{"compound": "orthorhombic Sr-Au-Zn-Al compound SrAuZn2Al", "space_group": "Imm2", "method": "DFT (r2SCAN)", "theoretical band gap with spin-orbit coupling [eV]": 0.00}
{"compound": "tetragonal Pd-In-Al compound Pd9InAl2", "space_group": "P4/mmm", "method": "DFT (r2SCAN)", "reflectance (450 nm) [%]": 61, "reflectance (550 nm) [%]": 66, "reflectance (633 nm) [%]": 63, "reflectance (650 nm) [%]": 62}
{"compound": "LaBiS", "space_group": "I4/mmm", "method": "r2SCAN+rVV10", "field gradient Vzz (La) [×10²¹ V/m²]": -3.24, "field gradient's asymmetry (La)": 0.00, "quadrupole coupling size (La) [MHz]": 16.1, "highest NQR line (La) [MHz]": 3.46, "field gradient Vzz (Bi) [×10²¹ V/m²]": -88.5, "field gradient's asymmetry (Bi)": 0.18}
{"compound": "orthorhombic Ba2GeN2", "space_group": "Cmce", "method": "DFT (r2SCAN)", "sunlight absorbed by an opaque piece [%]": 75, "daylight through a 10 nm film [%]": 65, "width of hyperbolic range [eV]": 0.36, "mean interband ε2 from 800 to 2500 nm": 2.6}